DFT results

compound  symmetry  case  measured  method  vacuum work function [eV]
Li3Sr2Sn5  Ibam  (001) surface  -  DFT (r2SCAN)  3.82
FeGe (iron monogermanide)  C2/m, monoclinic  (110)-oriented surface  -  DFT (r2SCAN)  4.77
rock-salt titanium(II) oxide  -  (100)-oriented surface  TiO (phase not stated): work function 4.7 eV (photoemission spectroscopy)  DFT (r2SCAN)  1.89
Al2NTa3  P4_132, cubic  (310)-oriented surface  -  r2SCAN+rVV10  4.21
GePdTi  Pnma, orthorhombic  (210)-oriented surface  -  DFT (r2SCAN)  4.56
InPdZn  Pnma, orthorhombic  (112)-oriented surface  -  DFT (r2SCAN)  4.20
Na2IrO3  C2/m  (11-2) surface  -  DFT (r2SCAN)  3.70
NbNi2  Fd-3m  (100) surface  -  DFT (r2SCAN)  4.26
Si4Zr5  P2_1/c, monoclinic  (100)-oriented surface  -  DFT (r2SCAN)  4.91
Al3CTa5  P6_3/mcm, hexagonal  (10-10)-oriented surface  -  DFT (r2SCAN)  4.56
ScWSi  P-62m  (10-10) surface  -  DFT (r2SCAN)  3.52
CoFeSi2  P2_1, monoclinic  (10-1)-oriented surface  -  DFT (r2SCAN)  4.99
B2 GaRu  -  (210)-oriented surface  -  DFT (r2SCAN)  4.42
Pd13Ge2  P-1  (023) surface  -  RPBE  4.83
Nb12O29  C2/m  (20-1) surface  -  DFT (r2SCAN)  3.50
AlGdPd  Pnma, orthorhombic  (112)-oriented surface  -  DFT (r2SCAN)  3.73